We ran r²SCAN on tetragonal Ag₃Hg₂In₃Te₈ in P4̄ and found that its theoretical density is 6.30 g/cm3, its decomposition energy (negative if stable) is 2 meV atom⁻¹ and its cohesive energy of the solid is 2.51 eV atom⁻¹.
We ran r²SCAN on BaNi5Ge3 in Cmcm and found that its theoretical density is 7.71 g/cm3, its decomposition energy (negative if stable) is 3 meV atom⁻¹, its cohesive energy of the solid is 4.50 eV atom⁻¹ and its DOS(EF) is 0.50 per eV per atom.
We ran r²SCAN on cubic Cu₃V₄O₁₂ in Im3̄ and found that its theoretical density is 5.28 g/cm3, its decomposition energy (negative if stable) is 52 meV atom⁻¹, its cohesive energy of the solid is 5.36 eV atom⁻¹ and its DOS(EF) is 0.22 per eV per atom.
We ran r²SCAN on Ti5Te8 in C2/m and found that its theoretical density is 6.12 g/cm3, its decomposition energy (negative if stable) is -9 meV atom⁻¹, its cohesive energy of the solid is 4.05 eV atom⁻¹ and its DOS(EF) is 0.36 per eV per atom.